Computed values

LDA gives Sc-doped wurtzite AlN with Sc on 25% of cation sites ((0001)-oriented film at -2% epitaxial strain, biaxial, one Al36Sc12N48 special quasirandom structure, uniform switching through the hexagonal layered (h-BN-type) phase) a P_s along c (ΔP/2) of 129.6 μC cm⁻². r2SCAN+rVV10 gives wurtzite Al0.67Sc0.33N with 2.08% Mg on the cation sublattice and 2.08% O on the anion sublattice (zero stress, one Al31Sc16MgN47O SQS supercell, coherent switching path through the planar layered-hexagonal structure) a P_s along c (ΔP/2) of 108.3 μC cm⁻², an average anion displacement relative to the cations of 1.039 angstrom and a Z* of an anion averaged over its travel of -3.00 e. r2SCAN gives magnesium-doped wurtzite ZnO (25% of cation sites) with dopants only in alternate basal planes (σ = 0, Zn36Mg12O48 cell, uniform +P → layered hexagonal → −P switching) a P_s along c (ΔP/2) of 82.7 μC cm⁻². r2SCAN predicts that wurtzite GaN with Gd on 8.33% of the cation sites ((0001) film at -2% biaxial strain, one quasi-random Ga44Gd4N48 cell, uniform polarization reversal through the layered hexagonal structure) has a P_s along c (ΔP/2) of 135.2 μC cm⁻². PBEsol gives wurtzite AlN with B on 6.25% of the cation sites (stress-free, one quasi-random Al45B3N48 cell, uniform polarization reversal through the layered hexagonal structure) a P_s along c (ΔP/2) of 137.1 μC cm⁻². PBEsol predicts that Mg-doped wurtzite ZnO with Mg on 33.3% of cation sites ((0001)-oriented film at -2% epitaxial strain, biaxial, one Zn32Mg16O48 special quasirandom structure, uniform switching through the hexagonal layered (h-BN-type) phase) has a P_s along c (ΔP/2) of 91.3 μC cm⁻². r2SCAN+rVV10 predicts that Sc-doped wurtzite GaN with Sc on 41.7% of cation sites ((0001)-oriented film at +2% epitaxial strain, biaxial, one Ga28Sc20N48 special quasirandom structure, uniform switching through the hexagonal layered (h-BN-type) phase) has a P_s along c (ΔP/2) of 98.0 μC cm⁻², an average anion displacement relative to the cations of 0.977 angstrom and a Z* of an anion averaged over its travel of -3.15 e. r2SCAN+rVV10 predicts that Sc-doped wurtzite AlN with Sc on 16.7% of cation sites ((0001)-oriented film at +1% epitaxial strain, biaxial, one Al40Sc8N48 special quasirandom structure, uniform switching through the hexagonal layered (h-BN-type) phase) has a P_s along c (ΔP/2) of 117.8 μC cm⁻², an average anion displacement relative to the cations of 1.076 angstrom and a Z* of an anion averaged over its travel of -3.02 e. PBEsol predicts that B-doped wurtzite GaN with B on 8.33% of cation sites ((0001)-oriented film at -2% epitaxial strain, biaxial, one Ga44B4N48 special quasirandom structure, uniform switching through the hexagonal layered (h-BN-type) phase) has a P_s along c (ΔP/2) of 146.1 μC cm⁻². LDA predicts that wurtzite Al0.75Sc0.25N with Zn on 2.08% of the cation sites and O on 2.08% of the anion sites (stress-free, one quasi-random Al35Sc12ZnN47O cell, uniform polarization reversal through the layered hexagonal structure) has a P_s along c (ΔP/2) of 117.2 μC cm⁻². PBEsol gives Y-doped wurtzite Al0.75Sc0.25N with Y on 16.7% of cation sites ((0001)-oriented film at +2% epitaxial strain, biaxial, one Al28Sc12Y8N48 special quasirandom structure, uniform switching through the hexagonal layered (h-BN-type) phase) a P_s along c (ΔP/2) of 81.7 μC cm⁻². r2SCAN predicts that B-doped wurtzite AlN with B on 16.7% of cation sites ((0001)-oriented film at +1% epitaxial strain, biaxial, one Al40B8N48 special quasirandom structure, uniform switching through the hexagonal layered (h-BN-type) phase) has a P_s along c (ΔP/2) of 138.6 μC cm⁻². PBEsol gives Mg-doped wurtzite ZnO with Mg on 16.7% of cation sites (zero stress, one Zn40Mg8O48 SQS supercell, coherent switching path through the planar layered-hexagonal structure) a P_s along c (ΔP/2) of 84.2 μC cm⁻². LDA predicts that Ga-doped wurtzite AlN with Ga on 66.7% of cation sites (zero stress, one Ga32Al16N48 SQS supercell, coherent switching path through the planar layered-hexagonal structure) has a P_s along c (ΔP/2) of 137.3 μC cm⁻². LDA gives HfO2 in the polar orthorhombic Pca2_1 phase (stress-free, uniform polarization reversal through the tetragonal structure) a P_s along c (ΔP/2) of 56.9 μC cm⁻². r2SCAN+rVV10 predicts that wurtzite Al0.75Sc0.25N with Zn on 12.5% of the cation sites and compensating vacancies on 4.17% of the N sites (stress-free, one quasi-random Al30Sc12Zn6N46 cell, uniform polarization reversal through the layered hexagonal structure) has a P_s along c (ΔP/2) of 101.5 μC cm⁻², an average anion displacement relative to the cations of 1.009 angstrom and a Z* of an anion averaged over its travel of -3.01 e. LDA predicts that wurtzite AlN with Sc on 33.3% of the cation sites ((0001) film at 0% biaxial strain, one quasi-random Al32Sc16N48 cell, uniform polarization reversal through the layered hexagonal structure) has a P_s along c (ΔP/2) of 108.6 μC cm⁻². LDA gives Sc-doped wurtzite GaN with Sc on 4.17% of cation sites (zero stress, one Ga46Sc2N48 SQS supercell, coherent switching path through the planar layered-hexagonal structure) a P_s along c (ΔP/2) of 134.8 μC cm⁻². r2SCAN gives Sc-doped wurtzite GaN with Sc on 50% of cation sites ((0001)-oriented film at -1% epitaxial strain, biaxial, one Ga24Sc24N48 special quasirandom structure, uniform switching through the hexagonal layered (h-BN-type) phase) a P_s along c (ΔP/2) of 109.6 μC cm⁻². LDA gives Ga-doped wurtzite Al0.75Sc0.25N with Ga on 25% of cation sites (zero stress, one Al24Sc12Ga12N48 SQS supercell, coherent switching path through the planar layered-hexagonal structure) a P_s along c (ΔP/2) of 120.9 μC cm⁻². r2SCAN gives Sc-doped wurtzite AlN with Sc on 29.2% of cation sites (zero stress, one Al34Sc14N48 SQS supercell, coherent switching path through the planar layered-hexagonal structure) a P_s along c (ΔP/2) of 114.8 μC cm⁻². LDA gives Y-doped wurtzite Al0.75Sc0.25N with Y on 8.33% of cation sites ((0001)-oriented film at -3% epitaxial strain, biaxial, one Al32Sc12Y4N48 special quasirandom structure, uniform switching through the hexagonal layered (h-BN-type) phase) a P_s along c (ΔP/2) of 127.6 μC cm⁻². LDA gives B-doped wurtzite Al0.75Sc0.25N with B on 8.33% of cation sites ((0001)-oriented film at +2% epitaxial strain, biaxial, one Al32Sc12B4N48 special quasirandom structure, uniform switching through the hexagonal layered (h-BN-type) phase) a P_s along c (ΔP/2) of 108.2 μC cm⁻². PBEsol gives vacancy-compensated Zn-doped wurtzite AlN (Zn on 12.5% of cation sites, vacancies on 4.17% of N sites) (zero stress, one Al42Zn6N46 SQS supercell, coherent switching path through the planar layered-hexagonal structure) a P_s along c (ΔP/2) of 122.7 μC cm⁻². PBEsol predicts that Gd-doped wurtzite GaN with Gd on 41.7% of cation sites (zero stress, one Ga28Gd20N48 SQS supercell, coherent switching path through the planar layered-hexagonal structure) has a P_s along c (ΔP/2) of 102.0 μC cm⁻². r2SCAN+rVV10 predicts that ZnO in the wurtzite structure ((0001) thin film, in-plane biaxial strain -3%, homogeneous ferroelectric switching along the path through the planar h-BN-like configuration) has a P_s along c (ΔP/2) of 99.2 μC cm⁻², an average anion displacement relative to the cations of 1.459 angstrom and a Z* of an anion averaged over its travel of -1.93 e. LDA gives wurtzite AlN with Gd on 33.3% of the cation sites ((0001) film at +3% biaxial strain, one quasi-random Al32Gd16N48 cell, uniform polarization reversal through the layered hexagonal structure) a P_s along c (ΔP/2) of 91.4 μC cm⁻². r2SCAN+rVV10 predicts that Mg-doped wurtzite ZnO with Mg on 16.7% of cation sites ((0001)-oriented film at +2% epitaxial strain, biaxial, one Zn40Mg8O48 special quasirandom structure, uniform switching through the hexagonal layered (h-BN-type) phase) has a P_s along c (ΔP/2) of 75.0 μC cm⁻², an average anion displacement relative to the cations of 1.084 angstrom and a Z* of an anion averaged over its travel of -2.05 e. PBEsol predicts that wurtzite AlN with Sc on 50% of the cation sites, with the dopants filling whole columns along c (stress-free, Al24Sc24N48 cell, uniform polarization reversal through the layered hexagonal structure) has a P_s along c (ΔP/2) of 66.5 μC cm⁻². r2SCAN+rVV10 predicts that Sc-doped wurtzite GaN with Sc on 16.7% of cation sites ((0001)-oriented film at -3% epitaxial strain, biaxial, one Ga40Sc8N48 special quasirandom structure, uniform switching through the hexagonal layered (h-BN-type) phase) has a P_s along c (ΔP/2) of 139.8 μC cm⁻², an average anion displacement relative to the cations of 1.376 angstrom and a Z* of an anion averaged over its travel of -2.87 e. r2SCAN+rVV10 gives wurtzite AlN with Sc on 41.7% of the cation sites ((0001) film at +3% biaxial strain, one quasi-random Al28Sc20N48 cell, uniform polarization reversal through the layered hexagonal structure) a P_s along c (ΔP/2) of 70.1 μC cm⁻², an average anion displacement relative to the cations of 0.644 angstrom and a Z* of an anion averaged over its travel of -3.20 e. PBEsol gives O-substituted wurtzite Al0.75Sc0.25N (anion-site fraction 6.25%) with compensating cation vacancies (cation-site fraction 2.08%) (zero stress, one Al35Sc12N45O3 SQS supercell, coherent switching path through the planar layered-hexagonal structure) a P_s along c (ΔP/2) of 111.5 μC cm⁻².